Simulation summary

a-SiO$_2$ with CH$_3$ bonded to surface Si at 4.1 groups/nm², In atom (in C2H6In; bonded to 2 C, and to O of the surface) of reacted InMe3 (split into C2H6In (on O) and CH3 (on Si)), coverage 0.69 × 10¹⁴ cm⁻² by r²SCAN on r²SCAN+rVV10 geometries (remark: one small patch, and a learned potential made the glass; other products may be lower) -> ground-state Bader charge of In 1.35 e, q$_{Bader}$(In) with the core hole (hole charge included) 1.75 e, Bader electrons gained by the adsorbate upon core-hole creation (overestimates the charge transfer) 0.18
MgNiGe in Pnma by PBEsol (remark: not checked against measurements) -> product of bulk resistivity and electron mean free path for current along a, with constant mean free path 20.4 ×10⁻¹⁶ Ω m², ρλ along the b axis at constant λ 10.1 ×10⁻¹⁶ Ω m², c-axis ρ₀λ figure of merit in the constant-mean-free-path approximation 15.3 ×10⁻¹⁶ Ω m², ρλ averaged over directions at constant λ 14.1 ×10⁻¹⁶ Ω m²
wurtzite-type Al$_{0.75}$Sc$_{0.25}$N with gadolinium substituted on 2.08% of the cation sites, fully relaxed, single Al$_{35}$Sc$_{12}$GdN$_{48}$ SQS by r2SCAN -> ε$_⊥$(0) relative to c at fixed strain 9.29, static k value along c at fixed strain 12.23
substrate-free HfO$_2$ film with a thickness of 8 cation layers, cut parallel to the (011) plane of the polar Pca21 crystal, polar axis c, with 1 × (O²⁻ added on the positive face and O²⁻ taken off on the negative face) per 37 Å² cell by r²SCAN+rVV10 (remark: not checked against measurements; it may have no barrier to the lower form; only metastable) -> mean nearest-neighbor cation–anion distance in cation layer 7 from the polarization's positive face 2.114 Å, mean nearest-neighbor cation–anion distance in cation layer 8 from the polarization's positive face 2.043 Å